Formula  Method  Remark  Harmonic specific heat at 100 K [J g⁻¹ K⁻¹]  Harmonic specific heat at 150 K [J g⁻¹ K⁻¹]  Harmonic specific heat at 200 K [J g⁻¹ K⁻¹]  Harmonic specific heat at 250 K [J g⁻¹ K⁻¹]  Harmonic specific heat at 300 K [J g⁻¹ K⁻¹]  Harmonic specific heat at 400 K [J g⁻¹ K⁻¹]
glassy (Al2O3)0.73(Ta2O5)0.27  r2SCAN+rVV10  a learned potential made the glass  0.162  0.265  0.353  0.425  0.481  0.558
melt-quenched amorphous Si29.6La5.1Al1.8O51.4N12.1  r2SCAN+rVV10  a learned potential made the glass  0.211  0.332  0.434  0.520  0.591  0.698
glassy Hf0.79Al0.21O1.703N0.128  r2SCAN+rVV10  a learned potential made the glass  0.120  0.181  0.230  0.268  0.296  0.333
amorphous Si46Al31Mg23 oxide  r2SCAN+rVV10  a learned potential made the glass  0.264  0.432  0.574  0.689  0.783  0.919